Relaxed structures from a DFT study of Ga on As's site near the interface of Al2O3 on As-terminated GaAs(001)

They can include metastable forms and reference structures, such as a clean host or a free molecule. Learned potentials proposed many of the starting structures, and made any amorphous part.

A periodic cell (Al112As111Ga97H8O156), relaxed in HSE06:
484
Lattice="11.3358 11.3358 0 -11.3358 11.3358 0 -0.0883 -0.3394 31.3893" pbc="T T T"
As -1.804 3.545 0.033
As -1.727 14.804 0.042
As 1.065 17.89 0.203
As 1.121 6.515 0.275
As -3.749 7.411 0.279
As 3.601 14.881 0.26
As -3.885 18.582 0.29
As 0.874 11.752 0.37
As -7.619 14.896 0.359
As -1.035 21.556 0.413
H 0.046 5.467 0.531
As -0.989 10.032 0.536
H 0.012 16.827 0.474
As -6.403 10.146 0.679
As 4.851 10.17 0.71
Ga -9.439 13.113 0.769
As -4.706 11.917 0.872
As 6.546 11.949 0.892
Ga -2.766 5.356 1.387
Ga -2.764 16.639 1.396
Ga -0.216 2.656 1.576
Ga -0.158 13.898 1.62
Ga 2.69 16.678 1.641
Ga -0.112 19.587 1.589
Ga 5.378 14.039 1.726
Ga 2.673 5.337 1.794
Ga 0.051 8.092 1.812
Ga -8.409 11.144 1.761
Ga -5.41 8.214 1.863
Ga 5.887 8.206 1.868
Ga 2.766 11.04 1.868
Ga -5.864 13.943 1.866
Ga 8.594 10.93 1.974
Ga -2.712 10.953 2.071
As -4.228 15.342 3.027
As 7.062 15.359 2.975
As -1.468 18.089 3.045
As 4.236 18.13 3.006
As 1.443 20.947 3.034
As -1.48 6.714 3.13
As 4.249 6.779 3.076
As 1.33 15.247 3.129
As 1.294 3.927 3.235
As 1.455 9.512 3.246
As 9.923 12.548 3.209
As -1.377 12.528 3.292
As 4.125 12.535 3.266
As -4.163 9.572 3.447
As 7.15 9.581 3.412
As -7.119 12.49 3.381
Ga 8.432 13.941 4.535
Ga -5.67 16.696 4.522
Ga -0.061 16.711 4.519
Ga 5.641 16.71 4.478
Ga 2.832 19.542 4.493
Ga 0.029 22.374 4.519
Ga -0.055 5.38 4.635
Ga 2.877 8.114 4.642
Ga 0.019 11 4.637
Ga 5.62 11.072 4.637
Ga -2.895 13.937 4.599
Ga -2.767 8.081 4.726
Ga -5.647 11.061 4.734
Ga -8.594 13.918 4.699
Ga 2.714 13.92 4.665
Ga -2.767 19.423 4.668
As 1.415 18.109 5.935
As -1.488 3.961 6.032
As -4.306 6.719 6.037
As -7.124 9.592 6.015
As 4.232 9.608 6.04
As 7.06 12.501 6.004
As -7.089 15.324 6.021
As -1.452 15.321 6.018
As 4.228 15.329 5.982
As -4.277 18.069 6.035
As -1.367 20.942 5.99
As 1.41 6.752 6.053
As -1.382 9.585 6.074
As -9.963 12.42 6.053
As 1.384 12.434 6.078
As -4.227 12.495 6.082
Ga -0.062 2.512 7.437
Ga -5.699 8.188 7.438
Ga 5.662 8.193 7.445
Ga 8.501 11.029 7.389
Ga -0.057 13.866 7.449
Ga 5.63 13.898 7.42
Ga 2.809 16.724 7.42
Ga 0.025 19.517 7.404
Ga -2.884 5.339 7.483
Ga 2.826 5.356 7.483
Ga 0.026 8.179 7.484
Ga -8.524 11.014 7.46
Ga -2.821 11.025 7.471
Ga 2.819 11.017 7.482
Ga -5.694 13.896 7.458
Ga -2.865 16.683 7.476
As 7.088 9.617 8.844
As 1.392 15.281 8.845
As -1.418 18.123 8.838
As 1.382 3.916 8.863
As -1.437 6.771 8.865
As 4.239 6.794 8.886
As -4.27 9.603 8.861
As 1.412 9.593 8.906
As -1.433 12.446 8.906
As 9.881 12.429 8.872
As -7.096 12.451 8.861
As 4.247 12.464 8.859
As -4.277 15.275 8.901
As 7.039 15.264 8.892
As 4.221 18.123 8.873
As 1.402 20.913 8.869
Ga -0.04 5.335 10.284
Ga -2.853 8.179 10.289
Ga 2.821 8.186 10.33
Ga -5.667 11.048 10.285
Ga -0.024 10.994 10.308
Ga 5.68 11.051 10.273
Ga -8.525 13.847 10.292
Ga 8.461 13.842 10.302
Ga -2.869 13.853 10.32
Ga 2.812 13.865 10.281
Ga -5.679 16.717 10.303
Ga -0.036 16.686 10.271
Ga 5.642 16.712 10.293
Ga -2.84 19.521 10.272
Ga 2.808 19.522 10.314
Ga -0.035 22.316 10.274
As -1.495 3.963 11.714
As 1.389 6.729 11.715
As -4.249 6.758 11.729
As -7.097 9.636 11.69
As -1.468 9.59 11.734
As 4.252 9.644 11.692
As -9.944 12.392 11.675
As 1.405 12.413 11.686
As -7.1 15.298 11.7
As -1.486 15.317 11.716
As 4.231 15.3 11.703
As -4.235 18.104 11.728
As 1.387 18.07 11.714
As -1.464 20.923 11.728
As -4.25 12.427 11.758
As 7.089 12.424 11.754
Ga -0.085 2.464 13.019
Ga -0.081 13.817 13.023
Ga -0.077 8.108 13.11
Ga -5.649 8.242 13.074
Ga 5.696 8.246 13.076
Ga -8.502 11.032 13.141
Ga 2.845 11.041 13.143
Ga -5.649 13.923 13.116
Ga 5.687 13.921 13.108
Ga -0.078 19.444 13.11
Ga -2.891 5.343 13.245
Ga 2.807 5.329 13.161
Ga -2.844 11.002 13.223
Ga 8.494 10.996 13.217
Ga -2.884 16.689 13.25
Ga 2.802 16.67 13.161
As 1.364 3.785 14.44
As 4.301 6.83 14.493
As 1.382 9.525 14.453
As -7.084 12.546 14.503
As 4.258 12.551 14.507
As 1.364 15.132 14.451
As 4.298 18.164 14.492
As 1.377 20.856 14.46
As -4.302 9.562 14.626
As 7.039 9.563 14.632
As -1.382 12.45 14.556
As 9.953 12.436 14.558
As -1.433 6.747 14.669
As -4.294 15.242 14.699
As 7.039 15.234 14.695
As -1.43 18.088 14.678
Ga -0.114 5.051 15.904
Ga 2.829 8.194 15.895
Ga 0.111 10.988 15.917
Ga -5.682 11.147 15.921
Ga 5.658 11.15 15.924
Ga -0.111 16.396 15.92
Ga 2.827 19.521 15.895
Ga 0.105 22.314 15.927
Ga -8.544 13.852 16.011
Ga 2.794 13.856 16.013
Ga -5.844 16.671 16.029
Ga 5.487 16.663 16.023
Ga -2.8 8.24 16.129
Ga -2.794 13.785 16.11
Ga 8.536 13.772 16.103
Ga -2.798 19.579 16.138
As 1.926 6.087 16.991
As 1.93 17.426 17.003
As -1.789 10.192 17.146
As -7.655 10.207 17.155
As 3.683 10.215 17.157
As 9.555 10.18 17.173
As 3.682 4.389 17.441
As -9.47 11.938 17.418
As 1.867 11.945 17.416
As 3.684 15.726 17.448
As -1.197 3.595 17.511
As -4.28 6.681 17.511
As -1.196 14.941 17.529
As -4.272 18.025 17.528
As -4.299 12.364 17.573
As 7.042 12.357 17.579
H -5.395 13.442 17.776
H 5.947 13.438 17.778
H 1.464 6.362 18.403
H 1.487 17.718 18.416
Al -2.633 5.2 18.587
Al -2.629 16.547 18.61
Al -1.295 9.838 19.404
Al -1.298 21.16 19.434
Al -7.11 10.242 19.498
Al 4.231 10.249 19.503
O -1.59 6.096 19.692
Al -4.952 7.374 19.725
Al 6.399 7.385 19.745
O -1.603 17.444 19.729
O -0.434 8.327 19.941
O -6.289 8.711 20.032
O 5.056 8.715 20.018
O -0.439 19.655 19.999
O -2.924 10.133 20.116
O 8.41 10.116 20.145
O -6.046 11.607 20.09
O 5.298 11.609 20.104
O -3.148 4.323 20.153
O -8.767 10.284 20.197
O 2.565 10.298 20.186
Al -4.068 11.465 20.246
O -3.155 15.669 20.172
O 2.229 7.473 20.25
Al 7.271 11.45 20.278
O -8.618 13.313 20.265
O 2.717 13.325 20.288
O 2.217 18.811 20.283
Al 1.186 9.065 20.398
O 0.057 10.647 20.423
Al -9.866 11.891 20.386
Al 1.472 11.903 20.415
O -5.863 14.564 20.429
O 5.471 14.568 20.436
Al 1.182 20.399 20.437
O 0.061 21.973 20.433
O -6.218 6.246 20.48
O 5.127 6.245 20.472
O 0.251 1.945 20.605
O 0.359 4.615 20.628
O -3.077 12.931 20.567
O 8.26 12.92 20.574
Al -6.905 13.112 20.57
Al 4.434 13.114 20.586
O 0.252 13.297 20.625
Al -7.409 7.535 20.73
Al 3.937 7.538 20.712
O 0.352 15.974 20.683
O 2.84 4.663 20.822
Al 1.55 5.891 20.8
O -3.581 7.74 20.758
O 7.743 7.739 20.825
Al -4.092 14.391 20.816
Al 7.246 14.388 20.812
Al 1.527 3.247 20.942
Al -1.449 4.741 20.917
Al -1.739 7.408 20.904
O 2.831 16.017 20.859
Al 1.541 17.247 20.871
Al 1.524 14.599 20.974
Al -1.46 16.089 20.951
Al -1.746 18.749 20.955
Al 4.589 4.68 21.132
Al 4.587 16.016 21.15
Al -1.352 1.641 21.292
Al -1.358 12.988 21.297
Al -3.444 9.246 21.808
Al 7.878 9.237 21.875
O -1.642 3.25 22.067
O -1.725 8.89 22.126
O -4.141 10.91 22.094
O 7.209 10.911 22.126
O -1.657 14.591 22.083
O -1.592 6.04 22.166
O 1.056 9.039 22.172
O -1.602 17.382 22.207
O -1.725 20.238 22.187
O 1.068 20.394 22.219
O -9.578 11.934 22.267
O 1.755 11.949 22.293
O -6.962 13.014 22.343
O 3.762 7.706 22.446
Al -0.406 10.111 22.377
O 4.386 13.016 22.355
Al -0.393 21.457 22.429
O 1.331 6.347 22.52
O -7.572 7.727 22.471
O -1.196 11.726 22.507
O 10.163 11.736 22.526
O -4.342 14.218 22.592
O 7.009 14.223 22.589
O 1.33 17.733 22.587
O 1.466 3.414 22.889
O 1.46 14.774 22.927
O -6.497 15.827 22.852
O 4.849 15.846 22.862
Al 2.068 7.899 23.015
O -7.175 10.232 22.996
O 4.113 10.227 22.964
Al -7.954 11.698 23
Al 3.383 11.714 23.031
O -4.61 8.496 23.108
Al 2.086 19.287 23.093
O 6.671 8.527 23.184
Al -6.335 8.807 23.212
Al 4.927 8.805 23.276
Al -2.769 3.036 23.412
Al -5.915 13.944 23.419
Al 5.454 13.908 23.441
Al -2.787 14.377 23.423
Al 1.292 1.765 23.549
Al 1.321 13.12 23.585
Al 1.31 5.03 23.701
Al -3.846 11.54 23.73
Al 1.296 16.389 23.745
Al 7.51 11.534 23.76
Al -1.785 5.902 23.888
Al -1.81 17.248 23.93
O -0.17 10.283 24.195
O -2.727 12.86 24.229
O 8.623 12.863 24.239
O -0.079 21.701 24.248
O -2.831 4.483 24.361
O -2.564 7.372 24.432
O -5.359 12.219 24.355
O 6.002 12.238 24.353
O -2.867 15.824 24.372
O -2.703 10.395 24.544
Al -1.316 11.717 24.523
O -8.649 12.414 24.478
O 2.716 12.454 24.506
O -2.598 18.706 24.478
O -0.064 1.801 24.623
Al 4.589 5.032 24.586
O -0.231 5.34 24.649
O 2.759 5.568 24.592
O 8.673 10.393 24.569
Al 10.035 11.735 24.558
O -0.061 13.099 24.623
Al 4.621 16.357 24.593
O 2.762 16.931 24.612
O 2.041 8.455 24.674
O -0.253 16.684 24.686
O 2.112 19.974 24.75
Al -4.501 7.616 24.751
Al 6.718 7.647 24.817
O -6.294 8.221 24.886
O 4.908 8.216 24.939
O -6.397 14.628 24.94
O 4.983 14.623 24.944
O -5.024 5.907 24.998
O -5.076 17.247 25.015
Al -2.198 8.881 25.318
Al 0.763 9.491 25.403
Al -2.242 20.2 25.365
Al 0.778 20.927 25.524
Al -7.68 8.856 25.75
Al -3.826 4.862 25.828
Al 3.462 8.973 25.804
Al -3.858 16.215 25.835
O 4.215 10.567 25.934
O -7.209 10.545 25.976
Al -5.782 11.628 25.965
Al 5.574 11.666 25.977
O -3.737 8.483 26.232
Al 2.827 11.857 26.189
Al -8.495 11.97 26.17
O 7.537 8.494 26.262
O -0.616 8.72 26.3
O -0.619 20.083 26.323
Al -0.064 1.981 26.402
Al 2.722 6 26.38
O 1.888 10.322 26.394
Al -0.063 13.28 26.402
Al 2.738 17.267 26.41
O 4.133 4.999 26.493
Al -0.518 5.098 26.484
O -1.072 11.812 26.514
O 10.284 11.837 26.524
O 4.183 16.329 26.467
Al -0.535 16.423 26.531
O -2.339 5.609 26.587
O -2.377 16.932 26.606
O -9.579 10.536 26.693
Al -6.6 14.697 26.71
Al 4.759 14.678 26.721
O 1.682 1.947 26.772
O -6.903 12.824 26.796
O 4.431 12.819 26.812
O 1.662 13.168 26.834
O -4.417 11.312 26.9
O 6.953 11.348 26.893
O 3.221 18.937 26.912
O -0.747 3.456 26.986
O 1.131 5.579 26.964
O 3.15 7.648 26.962
O -0.762 14.761 26.982
O -4.798 15.147 26.952
O 6.572 15.144 26.951
O 1.138 16.879 26.969
Al 7.624 8.338 27.988
Al -3.625 8.363 27.956
Al -0.239 8.658 28.123
Al -0.324 19.919 28.168
Al -1.043 11.593 28.286
Al 10.268 11.607 28.307
Al -2.505 5.63 28.363
O -7.622 14.42 28.427
O 3.829 14.473 28.401
Al -2.541 16.982 28.384
Al 1.68 2.341 28.53
O -3.916 6.702 28.464
Al -9.46 10.555 28.539
O -4.003 18.001 28.46
O -1.955 8.575 28.624
Al -4.415 11.431 28.611
Al 6.908 11.445 28.606
Al 1.636 13.63 28.582
O -0.807 16.847 28.606
O 1.053 18.936 28.624
O -2.029 19.833 28.628
O -0.15 1.726 28.721
O -0.793 5.504 28.655
O 1.029 7.594 28.684
O 0.184 10.31 28.67
Al -6.904 12.698 28.711
Al 4.431 12.72 28.724
O -0.185 13.06 28.737
Al -4.547 14.887 28.725
Al 6.821 14.874 28.725
Al 3.014 18.957 28.708
O 0.116 21.596 28.671
O -2.847 3.994 28.834
Al 2.946 7.687 28.761
Al 1.027 5.717 28.899
O -8.729 12.146 28.923
O -5.122 13.241 28.935
O 6.239 13.233 28.948
O -2.885 15.35 28.881
Al 1.038 17.037 28.919
O -6.209 11.085 28.978
O 5.113 11.084 28.965
O 2.917 17.17 29.005
Al -0.827 3.523 29.085
O 2.886 5.86 29.069
O -8.305 9.379 29.116
O -2.586 11.274 29.1
O 8.723 11.261 29.074
O 2.645 12.215 29.061
Al -0.833 14.841 29.067
O 1.024 15.187 29.135
O 1.048 3.864 29.155
O -4.301 9.477 29.176
O 6.994 9.465 29.207
O -6.494 7.71 29.298
O 4.798 7.742 29.283
O 2.946 9.409 29.359
O -5.742 16.123 29.397
O 5.699 16.166 29.419
Al 3.839 4.436 29.602
Al 1.754 10.717 29.557
Al 3.935 15.789 29.616
Al 6.038 6.506 29.741
Al -6.517 9.493 29.674
Al 4.792 9.514 29.708
Al -5.195 6.537 29.752
Al -2.609 9.648 29.992
Al 8.678 9.637 30.01
H 6.79 11.791 30.817
H -4.442 11.853 30.815

A periodic cell (Al112As111Ga97H8O156, charge -1, net moment 1 μB), relaxed in HSE06:
484
Lattice="11.3358 11.3358 0 -11.3358 11.3358 0 -0.0883 -0.3394 31.3893" pbc="T T T"
As -1.711 14.821 0.04
As -1.714 3.427 0.237
As 1.077 17.886 0.238
As 1.153 6.531 0.29
As -3.779 7.333 0.322
As -7.693 14.879 0.275
As 3.598 14.894 0.273
As -3.845 18.636 0.33
Ga -10.476 11.806 0.393
As 0.859 11.751 0.383
H 0.075 5.481 0.525
H 0.018 16.826 0.5
As -1.113 21.449 0.537
As -1.013 10.03 0.555
As -6.421 10.188 0.71
As 4.843 10.164 0.739
As 6.534 11.948 0.923
As -4.728 11.958 0.901
Ga -2.781 16.636 1.4
Ga -2.756 5.311 1.456
Ga -0.172 13.895 1.63
Ga -0.041 2.404 1.688
Ga 2.714 5.27 1.728
Ga 5.359 14.04 1.745
Ga -5.926 14.05 1.745
Ga 2.684 16.669 1.677
Ga -0.06 19.5 1.701
Ga 0.047 8.076 1.815
Ga -5.429 8.211 1.87
Ga 5.871 8.18 1.891
Ga 2.748 11.033 1.881
Ga -8.473 11.134 1.866
Ga -2.746 10.966 2.078
Ga 8.538 10.959 2.09
As -4.251 15.332 3.021
As 7.041 15.335 3.021
As 4.222 18.128 3.036
As 4.223 6.752 3.079
As -1.497 18.058 3.094
As 1.32 3.873 3.196
As -1.484 6.707 3.151
As 1.318 15.234 3.152
As 1.403 20.91 3.152
As 1.439 9.503 3.258
As -1.39 12.523 3.302
As 4.108 12.525 3.282
As 9.88 12.528 3.332
As -7.138 12.553 3.32
As -4.18 9.564 3.454
As 7.107 9.556 3.461
Ga -5.684 16.684 4.519
Ga -0.077 16.682 4.55
Ga 5.622 16.703 4.502
Ga -0.057 5.312 4.591
Ga 2.859 8.089 4.641
Ga 0.004 10.993 4.641
Ga -2.921 13.932 4.591
Ga 8.376 13.927 4.604
Ga 2.834 19.495 4.562
Ga -0.028 22.344 4.614
Ga -2.781 8.073 4.732
Ga -5.697 11.066 4.684
Ga 5.583 11.059 4.67
Ga -8.61 13.906 4.7
Ga 2.699 13.909 4.684
Ga -2.793 19.404 4.706
As -1.5 3.949 6.046
As 1.387 6.709 6.033
As -7.132 9.596 6.027
As -7.103 15.309 6.026
As -1.477 15.298 6.035
As 4.209 15.317 6.005
As 1.39 18.077 5.979
As -4.316 6.71 6.051
As -1.397 9.575 6.077
As 4.2 9.585 6.058
As -9.969 12.41 6.076
As 1.368 12.419 6.092
As -4.265 12.481 6.06
As 7.017 12.476 6.053
As -4.303 18.045 6.057
As -1.406 20.905 6.056
Ga -0.075 2.5 7.45
Ga -5.708 8.184 7.444
Ga 8.468 11.013 7.429
Ga 0.007 19.489 7.445
Ga -2.893 5.33 7.492
Ga 2.81 5.341 7.48
Ga 0.013 8.15 7.467
Ga 5.64 8.178 7.458
Ga -8.538 11.003 7.479
Ga -2.85 11.017 7.456
Ga 2.796 11.001 7.496
Ga -0.075 13.848 7.459
Ga -5.71 13.883 7.456
Ga 5.599 13.887 7.452
Ga -2.884 16.664 7.491
Ga 2.794 16.7 7.451
As 1.369 3.906 8.871
As -1.449 6.762 8.87
As 4.218 6.777 8.893
As -4.281 9.596 8.866
As 1.389 9.567 8.904
As 7.06 9.597 8.87
As -7.107 12.441 8.87
As -1.458 12.428 8.904
As 4.22 12.447 8.88
As 9.866 12.418 8.887
As -4.296 15.255 8.909
As 1.372 15.259 8.865
As 7.026 15.255 8.902
As -1.44 18.098 8.865
As 4.21 18.116 8.88
As 1.39 20.9 8.886
Ga -0.052 5.326 10.287
Ga -2.864 8.17 10.291
Ga 2.803 8.172 10.333
Ga -5.678 11.038 10.29
Ga -0.046 10.973 10.301
Ga 5.658 11.039 10.29
Ga -8.538 13.837 10.297
Ga -2.884 13.837 10.324
Ga 2.792 13.847 10.299
Ga 8.447 13.833 10.311
Ga -5.696 16.703 10.305
Ga -0.051 16.667 10.289
Ga 5.631 16.705 10.298
Ga -2.859 19.505 10.289
Ga 2.798 19.509 10.325
Ga -0.049 22.305 10.285
As -1.508 3.958 11.717
As 1.375 6.718 11.72
As -4.26 6.751 11.733
As -7.107 9.626 11.695
As -1.481 9.576 11.739
As 4.23 9.629 11.7
As -9.956 12.382 11.679
As 1.382 12.39 11.688
As -7.115 15.287 11.703
As -1.503 15.299 11.724
As 4.219 15.292 11.705
As -4.255 18.089 11.736
As 1.377 18.057 11.72
As -1.478 20.911 11.735
As -4.261 12.413 11.762
As 7.075 12.414 11.76
Ga -0.097 2.458 13.016
Ga -0.096 13.799 13.024
Ga -0.088 8.096 13.114
Ga -5.659 8.234 13.079
Ga 5.679 8.235 13.081
Ga -8.512 11.023 13.143
Ga 2.826 11.027 13.148
Ga -5.659 13.914 13.111
Ga 5.676 13.914 13.11
Ga -0.088 19.433 13.113
Ga -2.902 5.338 13.248
Ga 2.795 5.321 13.163
Ga -2.854 10.989 13.224
Ga 8.482 10.987 13.221
Ga 2.794 16.66 13.165
Ga -2.899 16.677 13.252
As 1.354 3.776 14.437
As 1.355 15.117 14.442
As 4.286 6.821 14.497
As 1.368 9.511 14.461
As -7.091 12.538 14.495
As 4.246 12.541 14.5
As 4.287 18.156 14.496
As 1.369 20.845 14.46
As -4.31 9.552 14.628
As 7.026 9.554 14.629
As -1.394 12.435 14.556
As 9.943 12.432 14.553
As -1.442 6.737 14.672
As -4.306 15.231 14.694
As 7.028 15.229 14.695
As -1.441 18.076 14.674
Ga -0.12 5.04 15.904
Ga 2.821 8.187 15.904
Ga 0.099 10.979 15.92
Ga -5.684 11.147 15.914
Ga 5.65 11.146 15.918
Ga -0.12 16.381 15.907
Ga 2.822 19.521 15.9
Ga 0.1 22.311 15.919
Ga -8.552 13.84 16.002
Ga 2.783 13.845 16.006
Ga -5.853 16.659 16.024
Ga 5.479 16.657 16.025
Ga -2.805 8.234 16.132
Ga -2.809 13.772 16.102
Ga 8.526 13.766 16.099
Ga -2.805 19.571 16.133
As 1.92 6.071 16.992
As 1.919 17.415 16.992
As -7.654 10.21 17.146
As -1.8 10.187 17.15
As 3.676 10.213 17.152
As 9.537 10.185 17.151
As 3.677 4.373 17.433
As -9.474 11.934 17.407
As 1.859 11.94 17.409
As 3.673 15.715 17.44
As -1.203 3.584 17.508
As -4.281 6.676 17.507
As -1.202 14.924 17.511
As -4.276 18.01 17.511
As -4.306 12.362 17.566
As 7.03 12.36 17.569
H -5.401 13.443 17.758
H 5.936 13.443 17.762
H 1.45 6.332 18.406
H 1.454 17.688 18.403
Al -2.633 5.198 18.579
Al -2.629 16.533 18.592
Al -1.303 9.844 19.41
Al -1.304 21.167 19.41
Al -7.098 10.245 19.491
Al 4.233 10.256 19.498
O -1.593 6.105 19.675
Al -4.945 7.376 19.72
Al 6.389 7.382 19.721
O -1.593 17.434 19.697
O -0.44 8.33 19.937
O -0.443 19.655 19.941
O -6.28 8.707 19.991
O 5.058 8.719 19.997
O -3.142 4.328 20.145
O -2.93 10.124 20.121
O 8.403 10.12 20.118
O -6.032 11.606 20.092
O 5.301 11.615 20.095
O 2.235 7.484 20.223
O -8.764 10.276 20.162
O 2.568 10.296 20.178
O -3.142 15.661 20.153
O 2.23 18.795 20.238
Al -4.065 11.454 20.283
Al 7.272 11.456 20.277
O -8.603 13.311 20.255
O 2.73 13.311 20.274
Al 1.183 9.066 20.391
O 0.062 10.645 20.414
Al -9.845 11.882 20.404
Al 1.482 11.893 20.417
O -5.854 14.573 20.421
O 5.486 14.573 20.435
Al 1.186 20.386 20.382
O 0.07 21.967 20.404
O -6.208 6.241 20.46
O 5.121 6.25 20.455
O 0.269 1.939 20.62
O 0.363 4.618 20.611
O -3.078 12.927 20.569
O 8.26 12.929 20.568
Al -6.889 13.118 20.572
Al 4.446 13.121 20.584
O 0.262 13.283 20.614
O 0.365 15.95 20.627
Al -7.397 7.536 20.698
Al 3.939 7.549 20.702
O 2.847 4.666 20.791
Al 1.56 5.896 20.765
O -3.594 7.739 20.782
O 7.738 7.733 20.787
Al -4.085 14.395 20.814
Al 7.258 14.398 20.821
O 2.852 15.995 20.83
Al 1.56 17.219 20.809
Al 1.54 3.251 20.928
Al -1.444 4.749 20.905
Al -1.747 7.417 20.893
Al -1.442 16.082 20.926
Al -1.748 18.743 20.914
Al 1.537 14.583 20.957
Al 4.593 4.686 21.133
Al 4.601 16.02 21.153
Al -1.347 1.645 21.292
Al -1.349 12.985 21.291
Al 7.87 9.229 21.849
Al -3.461 9.226 21.856
O -1.636 3.261 22.06
O -1.604 6.054 22.143
O -1.729 8.889 22.134
O -4.126 10.905 22.114
O 7.202 10.909 22.106
O -1.64 14.593 22.065
O -1.735 20.213 22.128
O 1.056 9.038 22.163
O -1.589 17.379 22.174
O 1.062 20.358 22.153
O -9.518 11.924 22.264
O 1.781 11.947 22.287
O -6.924 13.028 22.341
O -7.564 7.705 22.431
O 3.769 7.725 22.434
Al -0.406 10.11 22.383
O 4.405 13.037 22.354
Al -0.405 21.421 22.362
O 1.353 6.36 22.479
O -1.188 11.726 22.497
O 10.135 11.694 22.47
O 1.339 17.679 22.522
O -4.323 14.246 22.589
O 7.024 14.251 22.597
O 1.501 3.427 22.868
O -7.165 10.223 22.933
O 4.15 10.244 22.944
O 1.476 14.764 22.898
O -6.499 15.857 22.85
O 4.865 15.854 22.868
Al 2.076 7.907 23.008
Al -7.893 11.706 23.023
Al 3.413 11.726 23.027
Al 2.079 19.229 23.006
O -4.645 8.505 23.167
O 6.68 8.519 23.161
Al -6.386 8.786 23.267
Al 4.942 8.811 23.27
Al -2.751 3.061 23.423
Al -5.882 13.944 23.44
Al 5.463 13.945 23.446
Al -2.765 14.39 23.415
Al 1.388 1.773 23.528
Al 1.343 13.118 23.574
Al 1.332 5.05 23.662
Al -3.818 11.549 23.744
Al 7.515 11.551 23.736
Al 1.319 16.377 23.721
Al -1.796 5.945 23.862
Al -1.789 17.26 23.902
O -0.135 10.315 24.186
O -2.694 12.872 24.22
O 8.653 12.865 24.201
O -0.151 21.6 24.165
O -5.318 12.265 24.347
O -2.816 4.516 24.371
O 6.02 12.265 24.352
O -2.839 15.838 24.36
O -2.576 18.72 24.446
O -0.008 1.706 24.517
O -2.57 7.386 24.46
O 8.65 10.397 24.542
Al -1.288 11.731 24.535
Al 10.05 11.699 24.486
O -8.57 12.457 24.487
O 2.742 12.464 24.498
Al 4.602 5.052 24.591
O -0.215 5.403 24.57
O 2.749 5.592 24.587
O -2.678 10.403 24.559
O -0.033 13.117 24.616
Al 4.627 16.378 24.607
O 2.777 16.905 24.596
O 2.059 8.479 24.661
O -0.229 16.694 24.657
O 2.063 19.786 24.658
Al -4.59 7.656 24.826
Al 6.748 7.664 24.812
O -6.401 8.222 24.933
O 4.93 8.24 24.937
O -6.352 14.659 24.946
O -5.018 5.923 25.039
O 4.997 14.648 24.961
O -5.046 17.27 25.007
Al -2.215 8.881 25.347
Al -2.206 20.214 25.329
Al 0.778 9.509 25.397
Al 0.78 20.821 25.381
Al -7.857 8.998 25.799
Al 3.479 8.993 25.801
Al -3.832 16.231 25.824
Al -3.79 4.895 25.859
O -7.07 10.582 25.933
O 4.24 10.591 25.933
Al -5.723 11.699 25.983
Al 5.602 11.693 25.982
Al -8.47 11.862 26.182
Al 2.853 11.873 26.182
Al -0.013 1.95 26.272
O -3.751 8.494 26.274
O 7.586 8.506 26.255
O -0.605 8.748 26.294
O -9.395 10.309 26.345
O -0.601 20.067 26.282
Al -0.49 5.058 26.355
Al 2.714 6.009 26.388
O 1.913 10.336 26.387
Al -0.021 13.308 26.397
Al 2.751 17.347 26.383
O 4.147 5.035 26.46
O -1.033 11.839 26.504
O 10.321 11.83 26.472
O 4.176 16.363 26.485
Al -0.505 16.454 26.504
O -2.276 5.603 26.641
O -2.345 16.952 26.595
O -0.706 3.426 26.694
Al -6.581 14.725 26.726
Al 4.766 14.715 26.736
O 1.672 1.812 26.817
O -6.878 12.843 26.805
O 4.458 12.843 26.826
O 1.705 13.19 26.822
O -4.338 11.396 26.901
O 6.972 11.373 26.908
O 3.188 18.999 26.949
O 1.099 5.594 26.962
O 3.145 7.669 26.955
O -0.716 14.793 26.961
O -4.764 15.181 26.951
O 6.594 15.171 26.976
O 1.156 16.933 26.958
Al -3.604 8.348 28
Al 7.729 8.395 27.982
Al -0.218 8.674 28.113
Al -0.204 20.039 28.106
Al -1.008 11.635 28.274
Al 10.326 11.664 28.252
Al -2.45 5.576 28.419
O -7.455 14.503 28.397
O 3.791 14.481 28.416
Al -2.503 16.988 28.373
O -3.862 6.68 28.505
O -3.905 18.074 28.498
Al 1.597 2.277 28.567
O -1.922 8.592 28.627
Al 6.937 11.445 28.621
Al -4.386 11.482 28.614
Al 1.713 13.682 28.566
O -0.778 16.848 28.62
O -1.919 19.94 28.607
O 0.214 21.699 28.623
O 1.024 7.588 28.678
O 0.198 10.331 28.665
Al -6.882 12.742 28.715
Al 4.449 12.72 28.731
O -0.137 13.097 28.718
Al -4.52 14.911 28.725
O 1.059 18.961 28.664
Al 2.99 19.037 28.741
O -0.216 1.816 28.776
Al 2.944 7.69 28.753
Al 6.831 14.881 28.751
O -2.838 3.962 28.938
O -0.779 5.413 28.864
Al 1.04 5.693 28.895
O -2.846 15.359 28.871
Al 1.058 17.08 28.897
O 2.904 5.872 29.029
O -6.171 11.105 28.977
O 5.132 11.079 28.982
O -8.661 12.233 29.021
O 6.235 13.242 28.974
O -5.064 13.257 28.962
O -2.539 11.326 29.1
O 8.789 11.344 29.07
O 2.663 12.224 29.067
Al -0.791 14.872 29.055
O 1.065 15.224 29.13
O 2.925 17.227 29.058
O 1.095 3.848 29.197
O -4.236 9.502 29.203
O 7.107 9.526 29.202
O -6.454 7.761 29.278
O 4.822 7.782 29.289
O -8.328 9.416 29.323
Al -0.782 3.543 29.413
O 2.923 9.415 29.37
O -5.654 16.203 29.392
O 5.682 16.174 29.413
Al 3.924 4.48 29.613
Al -9.538 10.72 29.598
Al 1.748 10.744 29.562
Al 3.918 15.821 29.623
Al -5.196 6.545 29.747
Al 6.102 6.572 29.747
Al -6.517 9.532 29.7
Al 4.736 9.536 29.735
Al 8.793 9.735 29.941
Al -2.555 9.71 29.96
H -4.417 11.797 30.842
H 6.837 11.757 30.857
